Simulation summary

[r2SCAN+D3(BJ)] 2H-TaSe₂, +1.6% uniaxial strain along [1-100], other dimensions held: mean distance to the closest neighbouring atom = 2.595 Å, shortest center-to-vertex distance in the Se coordination polyhedron = 2.595 Å, maximum first-shell Se–neighbour separation r_max = 2.607 Å
[r2SCAN+D3(BJ)] Rb3AgO2 (Ibam): theoretical VBM–CBM gap = 1.9 eV
[PBEsol] AgNi₇ intermetallic (P4/mmm, No. 123): bulk elastic modulus = 206 GPa
[optB88-vdW] strontium telluride SrTe (P6₃/mmc, No. 194): lowest zone-center optical phonon frequency (negative if imaginary) = 79.43 cm-1